Task: estimate the HSE06-D3//r²SCAN+rVV10 result for InMe3 adsorbed on Si0.5Ge0.5(100), with OH on each dimer's Si and H on its Ge, on alternate sides of the row (coverage 0.82 per nm², reacted: split into InC2H6 (on Ge and O) and CH3 (on Si), 1 In-C bond opened) (remark: not checked against measurements; one random arrangement of the alloy; other products may be lower).
Answer: adsorption energy with surface reaction, referenced to the gas-phase molecule (exothermic negative) -1.47 eV

Task: estimate the ωB97M-V//r²SCAN+rVV10 result for atomic S adsorbed on α-quartz SiO2(0001) with 9.7 geminal silanols per nm² (coverage 0.70 per nm², reacted: SOH (with OH from the surface, on Si)) (remark: the same calculation in r2SCAN+rVV10 missed its lab check; other products may be lower).
Answer: adsorption energy with surface reaction, referenced to the gas-phase molecule (exothermic negative) -1.01 eV

Task: estimate the r²SCAN+rVV10 result for BuSH adsorbed on bare Mo(110) (coverage 0.89 per nm², reacted: split into C4H9S (on Mo) and H (on Mo), 1 S-H bond opened) (remark: this method missed its lab check; other products may be lower).
Answer: adsorption energy with surface reaction, referenced to the gas-phase molecule (exothermic negative) -3.80 eV

Task: estimate the rev-vdW-DF2//r²SCAN+rVV10 result for NF$_{3}$ adsorbed on H-terminated Si(111), with one H on each top Si atom (coverage 0.87 per nm², reacted: split into NF2 (on Si) and F (on Si), 1 F-N bond opened) (remark: not checked against measurements; other products may be lower).
Answer: adsorption energy with surface reaction, referenced to the gas-phase molecule (exothermic negative) -2.25 eV

Q: What does ωB97M-V//r²SCAN+rVV10 give for adsorbed ClF$_{3}$ on a hydroxylated wurtzite ZnO(10$\bar{1}$0) slab with 3.0 terminal OH, 3.0 bridging OH and 3.0 H$_{2}$O per square nanometre (coverage 0.75 per nm², reacted: split into OFCl (with O from the surface, unbound) and 2 × F (on Zn), 2 Cl-F bonds opened) (remark: not checked against measurements; other products may be lower)?
A: The adsorption energy with surface reaction, referenced to the gas-phase molecule (exothermic negative) is -2.68 eV.

Q: What does r²SCAN+rVV10 give for SiH$_{4}$ adsorbate on a bare m-HfO$_{2}$($\bar{1}$11) slab (coverage 0.76 per nm², reacted: split into SiH3 (on O) and H (on Hf), 1 Si-H bond opened) (remark: not checked against measurements; other products may be lower)?
A: The adsorption energy with surface reaction, referenced to the gas-phase molecule (exothermic negative) is -0.92 eV.

Q: What does ωB97M-V//r²SCAN+rVV10 give for SiH$_{3}$(NiPr$_{2}$)(ads) on bare α-phase Al$_{2}$O$_{3}$(0001) (coverage 0.73 per nm², reacted: split into SiC6H16N (on Al and O) and H (on Al), 1 Si-H bond opened) (remark: not checked against measurements; other products may be lower)?
A: The adsorption energy with surface reaction, referenced to the gas-phase molecule (exothermic negative) is -2.32 eV.

Q: What does r²SCAN+rVV10 give for GaMe3 adsorbed on fluorinated rutile TiO2(110), with 5.2 terminal F and 5.2 bridging F per nm² (coverage 0.87 per nm², reacted: split into GaCH3 (on F and O) and C2H6 (unbound), 2 Ga-C bonds opened and 1 C-C bond formed) (remark: not checked against measurements; depends on the slab's thickness; the surface is metastable, as it has a lower form; other products may be lower)?
A: The adsorption energy with surface reaction, referenced to the gas-phase molecule (exothermic negative) is -3.07 eV.

Q: What does optB88-vdW give for SF4 adsorbed on bare C54-TiSi2(001) (coverage 0.64 per nm², reacted: split into S (on Si and Ti), 3 × F (on Ti) and F (on Si and Ti), 4 S-F bonds opened) (remark: not checked against measurements; the thin slab distorts; the surface is metastable, as it has a lower form)?
A: The adsorption energy with surface reaction, referenced to the gas-phase molecule (exothermic negative) is -12.19 eV.

Task: estimate the vdW-DF2 result for NEt3 adsorbed on TiN(111), with a full layer of O in the places of the next N, and H on one O in three (coverage 1.08 per nm², reacted: C6H16N (with H from the surface, unbound)) (remark: not checked against measurements; an idealized termination; other products may be lower).
Answer: adsorption energy with surface reaction, referenced to the gas-phase molecule (exothermic negative) -1.13 eV

Q: What does HSE06-D3//r²SCAN+rVV10 give for SiMe3Cl adsorbed on bare β-Si3N4(0001) (coverage 0.67 per nm², reacted: split into SiC3H8 (on N and Si), H (on N) and Cl (on Si), 1 Si-Cl and 1 C-H bonds opened) (remark: not checked against measurements; the surface is metastable, as it has a lower form; other products may be lower)?
A: The adsorption energy with surface reaction, referenced to the gas-phase molecule (exothermic negative) is -5.04 eV.

Task: estimate the rev-vdW-DF2 result for SiMeCl3 adsorbed on bare Ir(111) (coverage 0.98 per nm², reacted: split into SiCH3Cl2 (on Ir) and Cl (on Ir), 1 Si-Cl bond opened) (remark: the same calculation in r2SCAN+rVV10 missed its lab check; other products may be lower).
Answer: adsorption energy with surface reaction, referenced to the gas-phase molecule (exothermic negative) -1.67 eV

Q: What does r²SCAN+rVV10 give for Si$_{2}$H$_{6}$ adsorbed on a bare RuAl(110) slab (coverage 1.00 per nm², reacted: split into 2 × SiH (on Ru) and 4 × H (on Ru), 4 Si-H and 1 Si-Si bonds opened) (remark: this method missed its lab check)?
A: The adsorption energy with surface reaction, referenced to the gas-phase molecule (exothermic negative) is -7.01 eV.

Q: What does r²SCAN+rVV10 give for PCl3 adsorbed on bare Ru(0001) (coverage 0.99 per nm², reacted: split into P (on Ru) and 3 × Cl (on Ru), 3 P-Cl bonds opened) (remark: this method missed its lab check; other products may be lower)?
A: The adsorption energy with surface reaction, referenced to the gas-phase molecule (exothermic negative) is -7.59 eV.

Q: What does ωB97M-V//r²SCAN+rVV10 give for trimethylindium adsorbed on clean AlN(10$\bar{1}$0) (coverage 1.08 per nm², reacted: split into InCH3 (on N) and 2 × CH3 (on Al), 2 In-C bonds opened) (remark: not checked against measurements; other products may be lower)?
A: The adsorption energy with surface reaction, referenced to the gas-phase molecule (exothermic negative) is -2.98 eV.

Q: What does vdW-DF2 give for HI adsorbed on a bare NiAl(110) slab (coverage 1.08 per nm², reacted: split into I (on Al and Ni) and H (on Ni), 1 I-H bond opened) (remark: the same calculation in r2SCAN+rVV10 missed its lab check; other products may be lower)?
A: The adsorption energy with surface reaction, referenced to the gas-phase molecule (exothermic negative) is -1.19 eV.